Computed values

## surface reaction Mo(C6H6)(CO)3(ads) → Mo(C6H6)(CO)2(ads) + CO(ads) on NH-covered Mo(110) (9.1 NH per nm²), slab cell with a surface area of 1.75 nm²
optB88-vdW//rev-vdW-DF2 results
remark: the same calculation in rev-vdW-DF2 missed its lab check on clean surfaces' barriers; the barrier may be too high, as the path starts above the reactants' lowest state; counts from the reactant's rearranged layer; the top may be too high, as its layer is in a higher form than the reactant's
saddle-point energy with respect to the gaseous reactant: -2.29 eV
E_TS(covered) − E_TS(clean), both relative to the gas phase: 2.28 eV

## amine-functionalized monoclinic HfO2(001) bearing 3.8 bridging NH2 and 3.8 bridging OH groups per square nanometer, O atom (in ClMoO2; bonded to Mo, and to Hf of the surface) of the adsorbed product of the step N-H* + MoO2Cl2 → N-MoO2Cl* + HCl, coverage 0.95 × 10¹⁴ cm⁻²
HSE06 ΔSCF on r²SCAN+rVV10 geometries results
remark: its lab check passed, but had no case like this; the surface is metastable, as it has a lower form; the product may have lower forms
O 1s BE shift from the substrate signal: 0.20 eV

## 3C-SiC, (P_Si–Va_Si) defect complex, 3C polytype, charge -1, spin 1, about Cs symmetry, nucleus: Si with 4 C at 1.83 to 1.91 Å, 3.66 Å from the atom with the most spin, mean of 2 alike
HSE06 results
remark: the isotropic part lacks core polarization
isotropic part of the ²⁹Si hyperfine tensor: 10.9 MHz
²⁹Si anisotropic hyperfine parameter b (with A∥ = a + 2b): -0.44 MHz

## initial complex formed by InF3 and SiH2Cl2 en route to In(SiHCl2)F2 and HF via gas-phase silylation, S = 0
ωB97X-D3(BJ) results
entropy relative to the separated reactants at 298 K and 1 bar: -146.8 J/(mol K)
length of the additional In-Cl bond between the two reactants: 2.56 Å
bond order (Mayer) of the additional In···Cl bonding interaction between the reactants: 0.39
length of the additional F-Si bond between the two reactants: 2.43 Å
bond order (Mayer) of the additional F···Si bonding interaction between the reactants: 0.16
sum of Hirshfeld charges on the atoms of the first reactant: -0.17 e

## unsupported 6-cation-layer (100) slab cleaved from ferroelectric o-ZrO2 (Pca21), polar axis c, unpassivated 1×2 cell, 1 Ce replacing Zr in a 51 Å² cell, dopants at mid-thickness
r²SCAN+rVV10 results
remark: not checked against measurements; the doped film is only metastable; the k-mesh can miss a band edge
depth of the valence band maximum below the higher of the two surface vacuum levels: 7.58 eV
ionisation energy on the lower-vacuum-level side: 7.52 eV
electron affinity of the surface with the higher vacuum level: 5.50 eV
χ (surface with lower E_vac): 5.44 eV
computed E_g (counting any surface states): 2.1 eV

## zincite (ZnO), point defect N_i, charge state +1, 2 unpaired electrons, free-carrier scattering neglected, defect concentration 1 × 10²⁰ cm⁻³, directionally averaged
HSE06 (partly with r²SCAN force constants) + T-matrix and Boltzmann transport results
remark: the same calculation in r2SCAN missed its lab check on dopants that give free carriers; the defect's scattering is probably a little low; leaves out scattering by the defect's spin or reorientation; from a small supercell, whose images affect the defect strongly
suppression of the phonon thermal conductivity at 300 K: 25 %
excess thermal resistivity at 300 K: 6.2 m K/kW

## hexagonal La2O3, point defect Ni_La, M_tot = 6 μ_B at q = +3, M_tot = 5 μ_B at q = +2
r2SCAN results
remark: the same atoms are lower as another defect; the spin is unsure; one charge would lose its carrier to a band; from an extrapolated curve; such values missed their lab check
Franck–Condon energy E_FC in final charge state +3, from the ground-state geometry of initial charge state +2: 0.55 eV
Huang–Rhys factor on the q = +3 potential energy surface, starting from the q = +2 structure: 27

## a-InGaO (In:Ga = 1:5), O atom (bonded to 2 In and 2 Ga; 3.83 Å from the defect) at an O vacancy holding two H (charge +2; as one H on metal and a hydroxyl; the missing O was bonded to 3 Ga; nearest metals Ga at 1.9 Å, Ga at 1.9 Å, Ga at 3.1 Å, Ga at 3.8 Å and Ga at 3.9 Å)
r2SCAN results
remark: such values missed their lab check; a learned potential made the glass
nuclear quadrupole coupling constant C_Q of ¹⁷O: 1.90 MHz
quadrupolar asymmetry: 0.41

## anatase TiO2 co-doped with 1 La and 1 P on Ti sites per 16 formula units, energetically preferred among sampled configurations, mechanically free
PBEsol results
remark: the same calculation in r2SCAN+rVV10 missed its lab check; the rutile cell is partly reconstructed; the rutile cell can't hold a distortion that may lower it; these methods wrongly put other TiO2 phases below rutile
energy relative to rutile: -59.7 meV per formula unit

## the reaction COH* → OH* + C* on Hf/N-terminated HfN(100)
rev-vdW-DF2 results
remark: not checked against measurements
surface reaction energy ΔE, each adsorbate in its own cell: -1.73 eV

## amorphous oxide with a metal composition of In:Ga:Zn = 2:3:1, Ga atom (bonded to 4 O at 1.80 to 1.86 Å) (the higher in coupling of 2 such), sample 7, generated by quenching, no defect introduced
r2SCAN results
remark: such values missed their lab check; a learned potential made the glass
gallium-71 quadrupolar coupling C_Q: 18.8 MHz
quadrupolar asymmetry: 0.79

## diffusion of the interstitial F along the Σ5 (210)[001] symmetric tilt grain boundary in L12 Al3Sc
RPBE results
remark: not checked against measurements; some host atoms leave their sites in the lowest form
energy change on moving the defect from bulk Al3Sc to the boundary (negative if energetically favourable): -1.05 eV

## interstitially incorporated Sb in amorphous AlN, E_F − E_VBM = E_g/2
HSE06 on r²SCAN geometries results
remark: not checked against measurements; a learned potential made the glass
energetically favored charge state: 1 e

## SiH2Cl2* → SiHCl2* + H* on a NiSi(111) slab (Ni/Si-terminated) with a preadsorbed Cp coverage of 1.9 nm⁻², slab cell with a surface area of 1.54 nm²
r²SCAN+rVV10//rev-vdW-DF2 results
remark: the same calculation in rev-vdW-DF2 missed its lab check on clean surfaces' barriers; an adsorbed state may be short-lived; getting through the layer probably has a higher barrier; no saddle, as the path falls straight to the products; the top lies below the separated reactants or products
maximum energy along the proposed reaction path, relative to the adsorbed reactant: -0.09 eV

## zinc-blende GaP (space group F-43m), (Cd_Ga–H_i) defect complex, charge -1, spin 1/2, about C3v symmetry, nucleus: P with 1 H at 1.51 Å, 3 Ga at 2.35 to 2.36 Å and 1 Cd at 2.68 Å, 1.51 Å from the atom with the most spin
DD-PBE0 on HSE06 geometries results
remark: this charge is never the stable one
Voronoi spin population of the atom: 0.121 electrons

## otherwise H-saturated Ge(001)(2×1), reaction PHC(CH3)3* → PH2* + CH2C(CH3)2(g) (β-hydride elimination; the group's β H atom goes to the P atom that bore the alkyl) at the two atoms of one dimer (Ge-PHC(CH3)3 and Ge-H), in-plane supercell area 2.56 nm²
rev-vdW-DF2//r²SCAN+rVV10 results
remark: not checked against measurements
reaction energy to the separated products: 1.12 eV
ΔE_rxn (adsorbed products, before desorption): 0.95 eV
desorption energy of the gaseous product: 0.17 eV

## cubic Y2O3 (space group Ia-3), point defect Zn_Y, charge +2, spin 3/2, on the Y site with 6 O at a mean 2.28 Å, about C3 symmetry, nucleus: Y with 6 O at 2.20 to 2.39 Å, 2.39 Å from the atom with the most spin, mean of 3 alike
PBEsol on HSE06 geometries results
remark: a lower, rearranged state exists; the ground state is unsure; the isotropic part lacks core polarization
isotropic part of the ⁸⁹Y hyperfine tensor: 2.24 MHz
anisotropic ⁸⁹Y hyperfine parameter b (A∥ = a + 2b): -0.41 MHz

## a-GaZnO (Ga:Zn = 5:1), Zn atom (with a share of the trapped electrons; neighbours O at 1.95, 2.05 and 2.06 Å; nearest metal Ga at 2.46 Å; 4.11 Å from the defect) at interstitial H (charge -1; as a hydroxyl; nearest metals Ga at 2.4 Å, Ga at 2.5 Å, Zn at 2.8 Å, Ga at 2.9 Å and Ga at 3.0 Å)
r²SCAN ΔSCF results
remark: not checked against measurements; a learned potential made the glass; metals trap two of the electrons; includes a lasting rearrangement of the glass; without the cell's charged background, about 0.2 eV higher per unit of positive charge
zinc 2p core-level binding energy minus its mean value in the film without defects: -0.18 eV

## a-GaZnO (Ga:Zn = 2:1), O atom (bonded to 3 Ga at 1.82 to 2.00 Å), sample 4, generated by quenching, no defect introduced
HSE06 on r²SCAN geometries results
remark: such values missed their lab check; a learned potential made the glass
nuclear quadrupole coupling constant C_Q of ¹⁷O: -4.48 MHz

## amorphous oxide with a metal composition of In:Ga:Zn = 1:4:1, O atom (of a hydroxyl; neighbours Ga at 1.97 Å (which has 4 O), Ga at 2.04 Å (4 O), Zn at 2.09 Å (4 O); H at 1.002 Å; 1.0 Å from the defect) at interstitial H (charge -1; as a hydroxyl; nearest metals Ga at 2.3 Å, Zn at 2.6 Å, Ga at 2.6 Å, In at 2.8 Å and Zn at 2.9 Å)
HSE06 ΔSCF on r²SCAN geometries results
remark: a learned potential made the glass; metals trap two of the electrons, and in HSE06 such forms are almost never as stable as charge +1; includes a lasting rearrangement of the glass; without the cell's charged background, about 0.2 eV higher per unit of positive charge
oxygen 1s core-level binding energy minus its mean value in the film without defects: 1.91 eV

## H interstitial in an amorphous In-Y mixed oxide (In:Y = 5:1 by moles of metal), charge state +1, present as –OH, cation shell of O: In (2.13 Å), Y (2.43 Å), In (2.44 Å), second O neighbor of H at 1.81 Å
r2SCAN results
remark: a learned potential made the glass; this method's wavenumbers just missed their lab check
harmonic ν(O-H): 3362 cm-1
r(O–H): 0.982 Å
H Bader charge: 0.59 e

## adlayer of EtCp on Al-terminated NiAl(100), slab cell with a surface area of 1.0 nm²
RPBE//rev-vdW-DF2 results
remark: not checked against measurements; at best metastable in rev-vdW-DF2; a forced packing, past saturation
ΔE_f per adsorbate at 5.0 nm^-2 vs. CH4(g) and H2(g), mean: 8.89 eV

## H-passivated Si(100)-2×1 surface made up of H–Si–Si–H dimers, band of the antisymmetric Si-O stretch of O bonded to C and Si (mixed with the O-C stretch of CH3 bonded to O; one mode per cell) at the reacting site after the step Si-H* + SiPh(OMe)3 → Si-SiPh(OMe)2* + MeOH, 1.2 nm² per periodic cell
PBEsol results
remark: not checked against measurements; the product may have lower forms; rough, from few k-points
IR intensity per cell summed over both in-plane directions: 88 km/mol

## an extra He atom in amorphous W2N, in one cell, at the highest saddle of the easiest endless path, with nearby atoms W 1.85, W 2.04, N 2.27 Å away, without zero-point energy
r2SCAN results
remark: not checked against measurements; for H in metallic glasses such barriers are mostly above the measured ones; a learned potential made the glass
E_a,perm per atom (He gas reference): 4.01 eV
activation barrier for diffusion: 2.83 eV

## wurtzite GaN (space group P63mc), (Ca_Ga–Li_i) defect complex, charge +1, spin 1/2, about Cs symmetry, nucleus: Ga with 4 N at 1.92 to 1.96 Å, 1.96 Å from the atom with the most spin, mean of 2 alike
r²SCAN on HSE06 geometries results
C_Q(⁶⁹Ga): 21.4 MHz
Voronoi spin population of the atom: -0.009 electrons

## (CH3)2NNH2* → CH3N(CH2)NH2* + H* on Ir(111) precovered with 2.9 CH2CHCH2/nm², slab cell with a surface area of 1.03 nm²
RPBE//rev-vdW-DF2 results
remark: the layer rearranges into a higher form than its reference, and a lower one may exist; any barrier to entering the layer is left out
saddle-point energy with respect to the gaseous reactant: 1.53 eV

## a-GaZnO (Ga:Zn = 1:5), Zn atom (with a share of the trapped electrons; neighbours O at 1.95, 1.99 and 1.99 Å; nearest metal Zn at 2.38 Å; 2.07 Å from the defect) at an O vacancy (charge 0; the missing O was bonded to 5 Zn; nearest metals Zn at 1.9 Å, Zn at 2.0 Å, Zn at 2.1 Å, Zn at 2.4 Å and Zn at 2.6 Å)
r²SCAN ΔSCF results
remark: not checked against measurements; a learned potential made the glass
zinc 2p core-level binding energy minus its mean value in the film without defects: -0.05 eV

## bare Cu(111) slab, O atom (bonded to O, and to 2 Cu of the surface) of intact adsorbed HO2, coverage 1.14 × 10¹⁴ cm⁻²
r²SCAN+rVV10 results
remark: at best metastable, as a reacted form is lower
d(O–O): 1.53 Å
shortest O–Cu bond length to the surface: 1.98 Å
longest adsorbate–surface O–Cu bond: 1.99 Å
vertical distance above the highest heavy atom of the adsorbate-free surface: 1.5 Å

## bilayer of GaSe-type Ga2SeTe (Te-Ga-Ga-Se from the bottom) on SnSe2 in AbC AbbA stacking, bottom-up stacking notation, uppercase anions, strained into a commensurate 1×1 cell
HSE06-D3(BJ) on r²SCAN+rVV10 geometries results
remark: not checked against measurements
electrostatic potential of the top vacuum region relative to the bottom one: -209.0 mV

## rutile TiO2, (Mg_Ti–H_i) defect complex, charge 0, spin 1/2, about C1 symmetry, nucleus: H with 1 O at 0.98 Å and 1 Ti at 2.37 Å, part of the defect, 3.3 Å from the atom with the most spin
PBEsol on HSE06 geometries results
remark: this charge is never the stable one
isotropic component of the ¹H hyperfine tensor: 0.53 MHz
T(¹H) (A∥ = A_iso + 2T): 1.22 MHz
Voronoi spin population of the atom: 0.000 electrons

## amorphous oxide with a metal composition of In:Ga:Zn = 4:1:1, Zn atom (bonded to 4 O; 2.43 Å from the defect) at interstitial H (charge -1; as a hydroxyl; nearest metals Zn at 2.4 Å, In at 2.6 Å, In at 2.7 Å, In at 3.0 Å and In at 3.3 Å)
r2SCAN results
remark: such values missed their lab check; a learned potential made the glass; metals trap two of the electrons, and in HSE06 such forms are almost never as stable as charge +1; includes a lasting rearrangement of the glass
nuclear quadrupole coupling constant C_Q of ⁶⁷Zn: 24.0 MHz
quadrupolar asymmetry: 0.72

## polar Pca2₁ HfO2 with cation-site fractions of 3.12% Ba and 6.25% Ta, zero external stress, one Hf29Ta2BaO64 SQS supercell, one domain, index 1 for the long axis and 3 for the polar axis, pointing along P relative to fluorite
LDA results
remark: not checked against measurements
second-order elastic constant C11: 400 GPa
second-order elastic constant C22: 398 GPa
second-order elastic constant C33: 368 GPa
second-order elastic constant C23: 136 GPa
second-order elastic constant C13: 126 GPa
second-order elastic constant C12: 165 GPa